interstitial hydrogen near the interface between SiO₂ and Si(110), 0.2 Å on the Si side of interface 1, coordinated by 1 Si at charge +1 and by 1 Si at charge -1 by HISS (remark: one site in one model; one charge is only metastable; the same calculation in HSE06 missed its lab check) => transition level above valence band of Si (+1/0) 1.62 eV